Simulation summary

Formula, Symmetry, System, Theory, Work function φ [eV]
NiFe, -, "slab model of the (001) surface, ~9 Å thick ({10-10} of the parent hexagonal lattice), outermost Fe replaced by Mn", DFT (PBEsol), 4.6
Pt₂Cu₃(10-11) slab, No. 166, slab thickness = 4.6 Å, DFT (PBEsol), 5.2